First-principles data

Crystal; Space group; Theory; Volume per atom [Å³ per atom]
Tl2Pb2S3; No. 15; r2SCAN+rVV10; 28.0
TlCdIBr2; No. 140; r2SCAN+rVV10; 32.8